DFT results

With optB86b-vdW on r²SCAN geometries, we obtain for Ti(Si) in TaSi2 [P6_222] (remark: not checked against measurements) a solution energy (against bulk Ti and bulk Si) of 0.84 eV. With PBEsol on r²SCAN geometries, we obtain for an extra K atom in borophosphosilicate glass with three B and two P to 14 Si (charge +1, Fermi level at mid-gap, mean over cells' lowest sites) (remark: not checked against measurements; the glass is a bond-switching model) a solution energy (against bulk K) of -2.48 eV and a solution energy (against a free K atom) of -3.41 eV. With r²SCAN+rVV10 on rescaled r²SCAN geometries, we obtain for S(i) in TiSi2 [Fddd] (lowest-energy site, S kicks out Si and occupies its site, S coordinated by 5 Ti and 4 Si, host Si displaced off-lattice, S referenced to gas-phase S2) (remark: not checked against measurements) a solution energy (without zero-point energy) of 1.48 eV and a solution energy (with zero-point energy from r2SCAN) of 1.50 eV. Calculations on interstitial Rh in amorphous Ni50Ta50 (geometry-optimized from the largest cavities, site average) with RPBE on r²SCAN geometries (remark: not checked against measurements; a learned potential made the glass) yield a solution energy (against bulk Rh) of -0.49 eV. Calculations on the bound vacancy–nitrogen pair in Hf [P6_3/mmc] (relative to the vacancy-free host, N adjacent to 5 Hf, NH3 as N source and H2 as by-product) with PBEsol on rescaled r²SCAN geometries (remark: not checked against measurements; a site further from the vacancy may bind it more) yield a solution energy (without zero-point energy) of -0.01 eV and a solution energy (with zero-point energy from r2SCAN) of -0.43 eV. With rev-vdW-DF2 on r²SCAN+rVV10 geometries, we obtain for one N2 molecule in amorphous Si-O-C network in which 9% of the atoms are C and none are H (model stoichiometry Si42C10O64) (at the minimum-energy site of one simulation cell, centre 3.45 Å from the closest atom of the guest-free glass, closest contact N···O = 3.27 Å) (remark: not checked against measurements; the glass is a bond-switching model; for the intact gas, which may also react with the glass) a solution energy (from the free gas, negative if bound) of -0.32 eV. With PBEsol on rescaled r²SCAN geometries, we obtain for H trapped at a vacancy of C in WC [P-6m2] (H next to 6 W and 8 C, including the vacancy's formation, H taken from H2 gas, removed C referred to the pure element) (remark: not checked against measurements) a solution energy (without zero-point energy) of 2.78 eV and a solution energy (with zero-point energy from r2SCAN) of 2.76 eV. Calculations on Hf(Cu) in CuAl2 [I4/mcm] (element-rich limits at μi = μi(pure element) or where a vacancy formation energy reaches zero, other compounds neglected) with optB86b-vdW on r²SCAN geometries (remark: not checked against measurements) yield a solution energy (Cu-rich, Hf from bulk Hf) of 1.70 eV and a solution energy (Al-rich, Hf from bulk Hf) of 1.22 eV. With HSE06 on r²SCAN geometries, we obtain for normal-density amorphous SiO2 prepared by bond switching with a single Ga interstitial (charge state 0, averaged over the lowest-energy site in each cell) (remark: not checked against measurements; the glass is a bond-switching model) a solution energy (against a free Ga atom) of -0.05 eV. Calculations on fluorine trapped by the aluminum vacancy in AuAl2 [Fm-3m] (F 1-fold coordinated to Al, vacancy creation included, F from HF precursor giving off H2, Al removed to its elemental phase) with PBEsol on rescaled r²SCAN geometries (remark: not checked against measurements; it has a very soft mode at the vacancy, so its vibrations are rough) yield a solution energy (with zero-point energy from r2SCAN) of 2.13 eV. With PBEsol on rescaled r²SCAN geometries, we obtain for hydrogen trapped by the scandium vacancy in ScAl [Pm-3m] (2 Al and 3 Sc around the H atom, energy to form the vacancy counted, H2 gas as the H source, removed Sc placed in a pure Sc reservoir) (remark: not checked against measurements) a solution energy (without zero-point energy) of 1.32 eV and a solution energy (with zero-point energy from r2SCAN) of 1.35 eV. Calculations on one Xe atom in amorphous SiO2 network (at the minimum-energy site of one simulation cell, centre 3.23 Å from the closest atom of the guest-free glass, closest contact Xe···O = 3.31 Å) with PBE0-D3(BJ) on r²SCAN+rVV10 geometries (remark: not checked against measurements; a learned potential made the glass) yield a solution energy (from the free gas, negative if bound) of -0.32 eV. Calculations on Na(Ni) in NiSi [Pnma] (element-rich limits at μi = μi(pure element) or where a vacancy formation energy reaches zero, other compounds neglected) with RPBE on r²SCAN geometries (remark: not checked against measurements) yield a solution energy (Ni-rich, Na from bulk Na) of 4.16 eV and a solution energy (Si-rich, Na from bulk Na) of 3.23 eV. With PBEsol on rescaled r²SCAN geometries, we obtain for interstitial O in Mo [Im-3m] (most stable site, O next to 6 Mo, O taken from H2O with release of H2) (remark: the same calculation in r2SCAN missed its lab check on heats of solution) a solution energy (without zero-point energy) of 2.39 eV and a solution energy (with zero-point energy from r2SCAN) of 2.15 eV. With PBEsol on r²SCAN geometries, we obtain for an extra Sc atom in hydrogenated amorphous silicon carbonitride (SiCN:H) with 39% H (charge +2, Fermi level at mid-gap, mean over cells' lowest sites) (remark: not checked against measurements; the glass is a bond-switching model; the glass settled further in some cells) a solution energy (against bulk Sc) of 1.38 eV and a solution energy (against a free Sc atom) of -3.15 eV. With PBEsol on rescaled r²SCAN geometries, we obtain for C(i) in Ru [P6_3/mmc] (lowest-energy site, C coordinated by 6 Ru, C from CH4 with H2 released) (remark: the same calculation in r2SCAN missed its lab check on heats of solution) a solution energy (without zero-point energy) of 2.89 eV and a solution energy (with zero-point energy from r2SCAN) of 2.35 eV. With HSE06 on r²SCAN geometries, we obtain for one Cd interstitial in FSG (SiOF) with 7% F (total charge +1, EF halfway between the band edges, sample mean over cells with the metal at each cell's lowest-energy site) (remark: not checked against measurements; the glass is a bond-switching model) a solution energy (against a free Cd atom) of 0.63 eV. Calculations on interstitial Ru in Si-rich a-SiN:H (13 at.% H) (total charge +4, EF halfway between the band edges, sample mean over cells with the metal at each cell's lowest-energy site) with PBEsol on r²SCAN geometries (remark: not checked against measurements; the glass is a bond-switching model) yield a solution energy (against bulk Ru) of 6.00 eV and a solution energy (against a free Ru atom) of -1.76 eV. Calculations on interstitial Ge in amorphous Si3N4 (total charge +2, EF halfway between the band edges, sample mean over cells with the metal at each cell's lowest-energy site) with r2SCAN (remark: not checked against measurements; a learned potential made the glass; the guest binds to a flaw of the glass in some cells) yield a solution energy (against bulk Ge) of 3.02 eV and a solution energy (against a free Ge atom) of -0.86 eV. With PBEsol on r²SCAN geometries, we obtain for interstitial Ru in amorphous TiO2 (total charge +4, EF halfway between the band edges, sample mean over cells with the metal at each cell's lowest-energy site) (remark: not checked against measurements; a learned potential made the glass) a solution energy (against bulk Ru) of -0.06 eV and a solution energy (against a free Ru atom) of -7.83 eV. With PBEsol on r²SCAN geometries, we obtain for amorphous BN (sp²-bonded) containing one interstitial Ca atom (total charge +2, EF halfway between the band edges, sample mean over cells with the metal at each cell's lowest-energy site) (remark: not checked against measurements; the glass is a bond-switching model; the glass settled further in some cells) a solution energy (against bulk Ca) of -1.82 eV and a solution energy (against a free Ca atom) of -3.93 eV. With r2SCAN, we obtain for Au(Ti) in Ti2N [P4_2/mnm] (element-rich limits at μi = μi(pure element) or where a vacancy formation energy reaches zero, other compounds neglected) (remark: not checked against measurements) a solution energy (Ti-rich, Au from bulk Au) of 4.06 eV and a solution energy (N-rich, Au from bulk Au) of 1.86 eV. Calculations on N(i) in Fe [Im-3m] (ferromagnetic, lowest-energy site, N coordinated by 6 Fe, referenced to NH3 with H2 released) with RPBE (remark: this method missed its lab check on heats of solution) yield a solution energy (without zero-point energy) of 1.14 eV and a solution energy (with zero-point energy) of 0.73 eV. With r2SCAN, we obtain for Ti(Mo) in MoN [Pnma] (element-rich limits at μi = μi(pure element) or where a vacancy formation energy reaches zero, other compounds neglected) (remark: not checked against measurements; the perfect host can distort, which makes this less sure) a solution energy (Mo-rich, Ti from bulk Ti) of -2.46 eV and a solution energy (N-rich, Ti from bulk Ti) of -3.49 eV. With r2SCAN, we obtain for Al(W) in WSi2 [I4/mmm] (element-rich limits at μi = μi(pure element) or where a vacancy formation energy reaches zero, other compounds neglected) (remark: not checked against measurements; may not be converged with the cell's size) a solution energy (W-rich, Al from bulk Al) of 3.44 eV and a solution energy (Si-rich, Al from bulk Al) of 2.51 eV. Calculations on one H2 molecule in amorphous Al3O3N (at one cell's lowest site, centred 2.11 Å from the nearest atom of the undisturbed glass, closest contact H to Al 2.10 Å) with rev-vdW-DF2 on r²SCAN+rVV10 geometries (remark: not checked against measurements; a learned potential made the glass; for the intact gas, which may also react with the glass) yield a solution energy (from the free gas, negative if bound) of 0.41 eV. Calculations on interstitial Pb in amorphous SiO2 (charge state 0, averaged over the lowest-energy site in each cell) with DD-PBE0 on r²SCAN geometries (remark: not checked against measurements; a learned potential made the glass) yield a solution energy (against a free Pb atom) of 0.00 eV. Calculations on W(Sc) in Al3Sc [Pm-3m] (element-rich limits at μi = μi(pure element) or where a vacancy formation energy reaches zero, other compounds neglected) with r2SCAN (remark: not checked against measurements) yield a solution energy (Al-rich, W from bulk W) of 0.37 eV and a solution energy (Sc-rich, W from bulk W) of 2.33 eV. With r2SCAN, we obtain for interstitial Zr in amorphous TaN (geometry-optimized from the largest cavities, site average) (remark: not checked against measurements; a learned potential made the glass) a solution energy (against bulk Zr) of -1.12 eV. Calculations on interstitial Al in amorphous Na2Si2O5 (charge state 0, averaged over the lowest-energy site in each cell) with PBEsol on r²SCAN geometries (remark: not checked against measurements; a learned potential made the glass; charge or spin leaves the guest in some cells) yield a solution energy (against bulk Al) of 0.52 eV and a solution energy (against a free Al atom) of -3.29 eV. Calculations on one CH4 molecule in H-containing amorphous SiOCN (11 at.% H, simulated as Si40O40N18C10H14) (lowest-energy interstitial site of one cell, centre 2.79 Å from the nearest pristine host atom, shortest nonbonded contact H···H 2.25 Å) with rev-vdW-DF2 on r²SCAN+rVV10 geometries (remark: not checked against measurements; the glass is a bond-switching model) yield a solution energy (from the free gas, negative if bound) of -0.37 eV. With r²SCAN on r²SCAN+rVV10 geometries, we obtain for one Ne atom in a-C:H with 36 at.% H (modeled as C96H54) (at the minimum-energy site of one simulation cell, centre 2.42 Å from the closest atom of the guest-free glass, closest contact Ne···H = 2.48 Å) (remark: not checked against measurements; the glass is a bond-switching model) a solution energy (from the free gas, negative if bound) of -0.03 eV.